Calculated properties

Formula; Case; Method; Result
layered hexagonal GaN co-doped with 8.33 cat% Ca and 8.33 cat% Si, held flat; lattice-matched in plane to wurtzite (0001), biaxially strained by -2%, one SQS supercell (Ga40Ca4Si4N48); r2SCAN+rVV10; "effective coordination number of Ga 3.3; mean bond length of Ga 1.858 Å; effective coordination number of Ca 3.9; mean bond length of Ca 2.209 Å; effective coordination number of Si 3.6; mean bond length of Si 1.733 Å"
layered hexagonal GaN (flatness imposed) with an P content of 2.08% on the anion sublattice; σ = 0, Ga48PN47 supercell; r2SCAN+rVV10; "effective coordination number of Ga 3.4; mean bond length of Ga 1.931 Å; effective coordination number of N 3.4; mean bond length of N 1.930 Å; effective coordination number of P 4.2; mean bond length of P 2.234 Å"
zinc blende GaN with Mg on 12.5% of the cation sites and Sn on 12.5% of the cation sites; stress-free, one quasi-random Ga36Mg6Sn6N48 cell; r2SCAN+rVV10; "effective coordination number of Ga 4.0; mean bond length of Ga 1.952 Å; effective coordination number of Sn 4.0; mean bond length of Sn 2.054 Å; effective coordination number of Mg 4.0; mean bond length of Mg 2.047 Å"
layered hexagonal phase of GaN with an indium cation fraction of 16.7%, constrained to stay flat; lattice-matched in plane to wurtzite (0001), biaxially strained by -3%, one SQS supercell (Ga40In8N48); r2SCAN+rVV10; "effective coordination number of Ga 3.2; mean bond length of Ga 1.856 Å; effective coordination number of In 3.5; mean bond length of In 2.081 Å; effective coordination number of N 3.1; mean bond length of N 1.875 Å"
ZB GaN containing 16.7% strontium and 16.7% silicon (cation basis); 0 GPa, Ga32Sr8Si8N48 quasirandom supercell, single configuration; r2SCAN+rVV10; "effective coordination number of Ga 3.8; mean bond length of Ga 1.955 Å; effective coordination number of Si 3.8; mean bond length of Si 1.780 Å; effective coordination number of Sr 4.0; mean bond length of Sr 2.375 Å"
ZB GaN containing 12.5% magnesium and 4.17% molybdenum (cation basis); 0 GPa, Ga40Mg6Mo2N48 quasirandom supercell, single configuration; r2SCAN+rVV10; "effective coordination number of Ga 3.9; mean bond length of Ga 1.945 Å; effective coordination number of Mg 3.9; mean bond length of Mg 2.035 Å; effective coordination number of Mo 4.0; mean bond length of Mo 1.868 Å"